First-principles data

Crystal & Space group & System & Functional & a-axis length [Å] & b [Å] & Unit cell dimension c [Å] & Density [g/cm^3] & Mean nearest-neighbour (NN) spacing [Å] & Minimum distance from Hg to its nearest neighbors [Å] \\
\hline
zinc mercury telluride (Zn₂HgTe₃) & P1 & uniaxially strained by -1.2% along [001] & r²SCAN & 4.377 & 7.745 & 10.66 & 7.129 & 2.672 & 2.747 \\